InGaZnO4 in the amorphous phase, Ga atom (neighbours O at 1.81, 1.84, 1.85 and 1.89 Å; nearest metal Ga at 2.92 Å; 4.47 Å from the defect) at an O vacancy (charge +1; the missing O was bonded to 1 Ga and 2 Zn; nearest metals Zn at 1.8 Å, Ga at 1.8 Å, Zn at 2.3 Å, Zn at 2.6 Å and Zn at 3.2 Å); r²SCAN (remark: a learned potential made the glass; it may ionize in a larger cell; this form is never the stable one in HSE06); net s spin on the atom (in its PAW sphere) 0.005 electrons; net p spin on the atom (in its PAW sphere) 0.004 electrons; net d spin on the atom (in its PAW sphere) 0.001 electrons
pyrrole adsorbed on dried amorphous SiO2, with strained, exposed Si and 1.4 free OH per nm², not dissociated, surface concentration 0.69E14 cm-2; r²SCAN+rVV10 (remark: this method missed its lab check; one small patch, and a learned potential made the glass; the surface is metastable, as it has a lower form); adsorption energy (negative if bound) -0.89 eV